First-principles data

Task: estimate the DFT-r2SCAN result for the Mg-Nb-Ni compound MgNbNi₄ (F-43m).
Answer: log moment slope with log volume 2.43 and hydrostatic bulk modulus 187 GPa

Task: estimate the r2SCAN+U result for Cu₂MnTeO₆ (R3).
Answer: log moment slope with log volume 0.23 and hydrostatic bulk modulus 159 GPa

Q: What does DFT-r2SCAN give for quaternary Heusler MnCoRhSn?
A: The log moment slope with log volume is 0.46 and the hydrostatic bulk modulus is 166 GPa.

Q: What does DFT-r2SCAN give for Co5SiB2 (I4/mcm)?
A: The log moment slope with log volume is 0.97 and the hydrostatic bulk modulus is 246 GPa.

Task: estimate the DFT-r2SCAN result for Y2Co3 (Cmce).
Answer: log moment slope with log volume 0.95 and hydrostatic bulk modulus 89.9 GPa

Q: What does DFT-r2SCAN give for the Fe-Co-Al compound Fe₂CoAl (Pmmm)?
A: The log moment slope with log volume is 0.76 and the hydrostatic bulk modulus is 162 GPa.

Task: estimate the DFT-r2SCAN result for the Ti-W-In compound Ti₄WIn₃ (P4/mmm).
Answer: log moment slope with log volume 8.64 and hydrostatic bulk modulus 109 GPa

Q: What does DFT-r2SCAN give for the V-Mo-Au compound VMoAu (C2/m)?
A: The log moment slope with log volume is 2.86 and the hydrostatic bulk modulus is 172 GPa.

Task: estimate the DFT-r2SCAN result for the Ti-Fe-Pt compound TiFe₂Pt₈ (C2/m).
Answer: log moment slope with log volume 0.56 and hydrostatic bulk modulus 235 GPa

Q: What does DFT-r2SCAN give for Sr₄RhGe (strontium rhodium germanide) (C2/c)?
A: The log moment slope with log volume is -0.65 and the hydrostatic bulk modulus is 25.5 GPa.

Q: What does r2SCAN+rVV10 give for TaV2Te6 (C2/m)?
A: The log moment slope with log volume is 0.59 and the hydrostatic bulk modulus is 32.8 GPa.

Q: What does DFT-r2SCAN give for the Sc-Co-Ir compound Sc₄CoIr₂ (R-3m)?
A: The log moment slope with log volume is 2.41 and the hydrostatic bulk modulus is 117 GPa.

Q: What does r2SCAN+rVV10 give for La6NiSb2 (P-62m)?
A: The log moment slope with log volume is 4.28 and the hydrostatic bulk modulus is 46.0 GPa.

Task: estimate the DFT-r2SCAN result for the Sr-Ga-Sn compound Sr₁₁Ga₄Sn₃ (Fm-3m).
Answer: log moment slope with log volume 0.29 and hydrostatic bulk modulus 29.9 GPa

Task: estimate the DFT-r2SCAN result for Mn4AuZnN2 (Amm2).
Answer: log moment slope with log volume 0.71 and hydrostatic bulk modulus 115 GPa

Q: What does DFT-r2SCAN give for FeCoB₂ (iron cobalt boride) (Pmn2₁)?
A: The log moment slope with log volume is 2.83 and the hydrostatic bulk modulus is 260 GPa.